Calculated properties

## ordered TiReS₃.₅Se₀.₅ (space group P3m1), at a pressure of 2 GPa
r²SCAN+rVV10 results
net moment: 0.11 μB per atom